Calculated properties

the gas-phase dissociative ionization e⁻ + In(EtCp)Me → InMe⁺ + EtCp + 2 e⁻ / B2GP-PLYP-D3(BJ)//ωB97X-D3(BJ) (remark: not checked against measurements) / thermochemical threshold energy at 0 K: 8.54 eV
gas-phase dissociative electron attachment e⁻ + MoCl5(NHtBu) → MoCl5⁻ + NHtBu / B2GP-PLYP-D3(BJ)//ωB97X-D3(BJ) (remark: not checked against measurements; the neutral has a lower form) / thermochemical threshold energy at 0 K: -2.06 eV
VBr + O⁺ + 2e⁻ channel in the electron ionization of gas-phase VOBr / B2GP-PLYP-D3(BJ)//ωB97X-D3(BJ) (remark: not checked against measurements) / thermochemical threshold energy at 0 K: 20.34 eV
the gas-phase dissociative electron attachment e⁻ + TiF4(py) → TiF4⁻ + pyridine, py: pyridine / r²SCAN-D4//ωB97X-D3(BJ) (remark: not checked against measurements) / thermochemical threshold energy at 0 K: -0.29 eV
dissociative electron capture by gaseous SiH₂BrI to give SiH₂Br + I⁻ / PBE0-D3(BJ)//ωB97X-D3(BJ) (remark: not checked against measurements) / thermochemical threshold energy at 0 K: 0.13 eV
electron-induced heterolytic cleavage ICl₂ → ICl⁺ + Cl⁻ in the gas phase / CCSD(T)//ωB97X-D3(BJ) (remark: not checked against measurements) / thermochemical threshold energy at 0 K: 7.23 eV
appearance of Cd⁺ from gas-phase CdBr under electron impact (co-products: Br + 2 e⁻) / B2GP-PLYP-D3(BJ)//ωB97X-D3(BJ) (remark: not checked against measurements) / thermochemical threshold energy at 0 K: 10.29 eV
dissociative electron capture by gaseous TaF(NH₂) to give Ta(NH₂) + F⁻ / PBE0-D3(BJ)//ωB97X-D3(BJ) (remark: not checked against measurements; a ground state's spin is unsure) / thermochemical threshold energy at 0 K: 3.22 eV
capture of a free electron by vapor-phase SnF₄(AsH₃) with dissociation to SnF₄⁻ + AsH₃ / r²SCAN-D4//ωB97X-D3(BJ) (remark: not checked against measurements) / thermochemical threshold energy at 0 K: -2.07 eV
the gas-phase dissociative ionization e⁻ + Si(OH)(OtBu) → Si(OH)⁺ + OtBu + 2 e⁻ / CCSD(T)//ωB97X-D3(BJ) (remark: not checked against measurements) / thermochemical threshold energy at 0 K: 11.56 eV
gas-phase dissociative electron attachment e⁻ + TaMe4 → TaMe3 + CH3⁻ / CCSD(T)//ωB97X-D3(BJ) (remark: not checked against measurements; a structure keeps a stray imaginary mode; a ground state's spin is unsure) / thermochemical threshold energy at 0 K: 2.94 eV
gas-phase dissociative electron attachment e⁻ + Ga(allyl)Me2 → GaMe2 + allyl⁻ / B2GP-PLYP-D3(BJ)//ωB97X-D3(BJ) (remark: not checked against measurements) / thermochemical threshold energy at 0 K: 2.12 eV
dissociative electron capture by gaseous GaCl₂(OSiH₃) to give GaCl(OSiH₃) + Cl⁻ / r²SCAN-D4//ωB97X-D3(BJ) (remark: not checked against measurements) / thermochemical threshold energy at 0 K: 0.55 eV
the gas-phase dissociative ionization e⁻ + MeNHNH2 → NH2NHCH2 + H⁺ + 2 e⁻, parent molecule: methylhydrazine / PBE0-D3(BJ)//ωB97X-D3(BJ) / thermochemical threshold energy at 0 K: 17.39 eV
electron-induced heterolytic cleavage TaO₂Cl → TaOCl⁺ + O⁻ in the gas phase / r²SCAN-D4//ωB97X-D3(BJ) (remark: not checked against measurements) / thermochemical threshold energy at 0 K: 13.46 eV
gas-phase ion-pair formation e⁻ + GeCl3(Me-amd) → GeCl3⁻ + Me-amd⁺ (rearranged) + e⁻, Me-amd: N,N'-dimethylacetamidinato / PBE0-D3(BJ)//ωB97X-D3(BJ) (remark: not checked against measurements) / thermochemical threshold energy at 0 K: 7.68 eV